DFT results

Within PBEsol, Cs2AuCl (P4/mmm) (remark: without LO-TO splitting) is found to have a highest optical phonon frequency at Γ of 112 cm^-1.
CsLiMgO2 (cesium lithium magnesium oxide) (C2/m, #12) was studied in PBEsol (remark: without LO-TO splitting), where its highest optical phonon frequency at Γ equals 577 cm^-1.
Within PET-OMat-S (machine-learned potential), the Cu-Pd-Sn compound CuPd2Sn (Fm-3m, #225) (remark: without LO-TO splitting) is found to have a highest optical phonon frequency at Γ of 171 cm^-1.
β-bismuth tetratitanate (+1% uniaxial strain along [010]) was studied in PBEsol (remark: without LO-TO splitting), where its highest optical phonon frequency at Γ equals 881 cm^-1.